1. americium(III) oxychloride (101) surface (P4/nmm), 6.8 Å film: DFT-PBEsol (remark: doubtful) work function 3.3 eV
2. Zn2CdS3 (010) surface (Cc), 17.6 Å film: DFT (LDA) theoretical smallest direct gap 1.662 eV
3. PdCaO3 (Cmcm), neutral palladium antisite on the calcium site, 30-atom cell: DFT-HSE06 theoretical widest gap near the Fermi level 1.732 eV, theoretical gap between filled and empty levels 1.732 eV, net spin moment of the cell 2 μB, largest spin moment on one atom 1.290 μB
4. aluminium diboride (P6/mmm), zinc substitutional on aluminum, 1 in 8: MS-B86bl substitution energy 0.8 eV
5. VMo2B2 (P4/mbm), (101) surface, 5.5 Å film: DFT-r2SCAN surface energy 3.6 J/m²
6. VS3 (P-1): rev-vdW-DF2 density 3.547 g/cm³, mean distance to the nearest neighbour 2.180 Å, lattice constant a 4.846 Å, lattice constant b 6.468 Å, lattice constant c 8.853 Å, mean distance from V to its 8 nearest neighbours 2.459 Å
7. cubic BaSnO3 (Pm-3m), Co substituting for Sn, 1 in 8: WC (remark: doubtful: it includes the strain energy of another functional's geometry) substitution energy 3.3 eV
8. Ti5GeSb2 (101) surface (I4/mcm), 6.9 Å film: DFT-PBEsol density of states within about 0.2 eV of the Fermi level 1.297 states/eV per atom
9. Zn3AgBa2 (Fmmm): WC density of states within about 0.4 eV of the Fermi level 0.630 states/eV per atom
10. BaH4P2O8 (Pccn): DFT-HSE06 theoretical widest gap near the Fermi level 7.569 eV, theoretical gap between filled and empty levels 7.569 eV
11. Ir5Co3 (Cmmm), neutral Co vacancy (next to 2 Co and 10 Ir), 32-atom cell, Ir-rich: MS1 (remark: doubtful: it includes the strain energy of another functional's geometry) defect formation energy 2.5 eV
12. TaMo3 (C2/m): vdW-DF3-opt2 density of states within about 0.2 eV of the Fermi level 0.472 states/eV per atom